DFT results

crystal & symmetry & case & experiment & theory & remark & result \\
\hline
CuPt-ordered Ga$_2$AsSb & R3m & neutral Sb-on-Ga antisite defect (next to 3 As and 1 Sb), pure-element reservoirs, 28-atom supercell & - & MACE-MPA-0 (machine-learned potential) & - & ΔE$_f$ 1.10 eV \\
rock salt PbTe & Fm$\bar{3}$m & neutral vacant Te site, cell size N$_{atoms}$ = 32 & - & DFT-r2SCAN & - & mean outward relaxation of the nearest neighbours around the defect -0.147 Å; maximum change in position of a host atom 0.535 Å \\
wurtzite AlN(10$\bar{1}$0) surface & P6$_3$mc & 10.8 Å thick layer & AlN (P63mc): ionisation energy 9.5 eV (air-exposed epitaxial film, unchanged after sputter and anneal, synchrotron ARUPS) & DFT-PBE & - & IP 5.63 eV \\
YAlO3 & R-3c & (11-20) surface, 8.0 Å film & - & DFT (LDA) & - & IP 6.75 eV \\
Mg6SiGe2 & Immm & (100) surface, 9.1 Å film & - & DFT-HSE06 & - & theoretical smallest valence-to-conduction band gap at the same k-point 0.848 eV \\
ZrHf$_5$N$_6$(100) surface & C2/m & 20.3 Å thick layer & - & rev-vdW-DF2 & doubtful: it includes the strain energy of another functional's geometry & surface energy per unit area 1.90 J/m² \\
D022-Ga$_3$Ti(100) surface & I4/mmm & 5.6 Å thick layer & - & DFT-PBEsol & - & density of states within about 0.2 eV of the Fermi energy 0.829 states/eV per atom \\
NbTa$_3$Si$_4$C$_8$ & I$\bar{4}$m2 & neutral Si-on-Ta antisite defect (site 2 of 2), pure-element reservoirs, 32-atom supercell & - & r2SCAN+rVV10 & doubtful: it includes the strain energy of another functional's geometry & ΔE$_f$ -0.91 eV \\
inverse Heusler RuMn$_2$Si(110) surface & F$\bar{4}$3m & 4.0 Å thick layer & - & DFT-PBEsol & - & density of states within about 0.2 eV of the Fermi energy 1.159 states/eV per atom; spin polarization ratio near the Fermi energy -21.64 %; maximum local spin moment 3.335 Bohr magnetons \\
Ni$_4$Pd$_2$PtMn & P4mm & Ag on the Pt site, 1 out of 4 & - & DFT-r2SCAN & - & unit-cell parameter a 3.735 Å; c-axis lattice parameter 7.349 Å; doped-site bond distance d$_{avg}$, averaged over the 12 nearest neighbours 2.680 Å; volumetric strain based on volume per atom 0.244 % \\
W$_2$NbS$_4$Se$_2$ & Cm & 2D sheet, 1 layer thick & - & rev-vdW-DF2 & doubtful: it includes the strain energy of another functional's geometry & E$_{form}$ -0.84 eV per atom \\
TiSi$_3$C$_4$ & P3m1 & - & - & vdW-DF-cx & - & theoretical largest energy gap near the Fermi level 1.066 eV; theoretical occupied-unoccupied gap 1.066 eV \\
SnO & Pmn21 & sheet, 1 layer & SnO (P4/nmm): electron affinity 3.8 eV (printed film about 4 nm thick, UPS) & PBE+D3(BJ) & - & CBM depth below vacuum 2.85 eV \\
Pt$_2$NbSi$_3$ & Pmc2$_1$ & Ta on the Nb site, 1 out of 4 & - & optB88-vdW & doubtful: it includes the strain energy of another functional's geometry & substitutional energy 0.27 eV \\
SnGeTe$_2$ & P4/mmm & neutral vacant Ge site, pure-element reservoirs, 32-atom supercell & - & DFT-r2SCAN & doubtful: it includes the strain energy of another functional's geometry & ΔE$_f$ -0.34 eV \\
ScHf2ZrN & Cmcm & - & - & rev-vdW-DF2 & - & theoretical band-gap energy 0.00 eV \\
LuS & - & (001) surface slab, t ≈ 11 Å, outermost Lu atoms replaced with Y & - & DFT-r2SCAN & - & work function 2.45 eV \\
B2 ScCu & Pm-3m & (110) surface, 4.6 Å film & - & DFT-PBE & - & average distance from each atom to its closest neighbor 2.611 Å; slab thickness d between the centres of the outermost atoms 2.358 Å; shortest nearest-neighbor distance 2.611 Å \\
TiHfGe$_2$(010) surface & P2$_1$/m & 7.6 Å thick layer & - & DFT-PBEsol & - & average distance from each atom to its closest neighbor 2.569 Å; slab thickness d between the centres of the outermost atoms 5.997 Å; shortest nearest-neighbor distance 2.492 Å \\
NiTe$_2$ & - & (10$\bar{1}$0) surface slab, t ≈ 10 Å, outermost Te atoms replaced with I & - & DFT-PBE & - & work function 4.77 eV \\
Y$_2$O$_3$(0001) surface & R$\bar{3}$c & 10.1 Å thick layer & - & DFT (LDA) & - & IP 3.90 eV \\
WNbSe$_2$Te$_2$ & P3m1 & Mo on the W site, 1 out of 4 & - & PET-OMat-S (machine-learned potential) & doubtful: it includes the strain energy of another functional's geometry & substitutional energy -0.52 eV \\
fcc Cu(110) surface & - & 18.9 Å thick layer & - & PBE+D3(BJ) & - & density of states within about 0.2 eV of the Fermi energy 0.292 states/eV per atom \\
Si6CGe5 & P3m1 & As substituting for Ge (site 1 of 5), 1 in 15 & - & DFT-PBEsol & - & density of states within about 0.4 eV of the Fermi energy 0.118 states/eV per atom \\